Formula; Symmetry; System; Functional; ΔE vs. P3 order [meV per atom]
GeSi3O8; P321, no. 150; P321 order with 50% unlike pairs; rigid-ion Morse (force field); -0.006